Calculations on Hf$_5$ZrN$_6$ (No. 174) with PET-OMat-S (machine-learned potential) yield an E$_f$ of -1.58 eV/atom.
Calculations on ordered Zr$_{0.25}$Ti$_{0.75}$TaGe (No. 38) with SOGGA11 yield an E$_f$ of -0.63 eV/atom.
Calculations on La2AgSi2 (C2/m) with DFT (r2SCAN) yield an E$_f$ of -0.68 eV/atom.
Calculations on ordered Sc$_{0.125}$In$_{0.125}$Al$_{0.75}$N (No. 12) with LAK (remark: doubtful: it includes the strain energy of another functional's geometry) yield an E$_f$ of -1.18 eV/atom.
Calculations on ordered Y$_4$CSe$_{1.5}$S$_{0.5}$ (No. 12) with DFT-PBEsol yield an E$_f$ of -1.25 eV/atom.
Calculations on La$_3$SeO$_3$ (No. 148) with DFT-PBEsol yield an E$_f$ of -3.04 eV/atom.
With r2SCAN+rVV10, we obtain for ZrReSe$_4$ (No. 12) an E$_f$ of -0.85 eV/atom.
Calculations on CaNbVO6 (Cm) with DFT (LDA) (remark: doubtful: it includes the strain energy of another functional's geometry) yield an E$_f$ of -3.05 eV/atom.